Computed values

Si (silicon), Nb_Si, charge -1, spin 1, about Td symmetry, nucleus: Si with 3 Si at 2.34 Å and 1 Nb at 2.50 Å, 2.5 Å from the atom with the most spin, mean of 4 alike / DD-PBE0 on HSE06 geometries (remark: the isotropic part lacks core polarization) / isotropic ²⁹Si hyperfine parameter A_iso 26.1 MHz / anisotropic ²⁹Si hyperfine constant b (A∥ = a + 2b) 0.65 MHz